{"compound": "a-InGaZnO4 model prepared by cooling at 270 K/ps", "system": "O atom (bonded to 1 In and 3 Ga at 1.86 to 2.62 Å), pristine, quenched model 4", "method": "LAK on r2SCAN geometries", "remark": "such values missed their lab check; a learned potential made the glass; the sign means little, as η is near 1", "quadrupole coupling C_Q of ¹⁷O [MHz]": -3.26}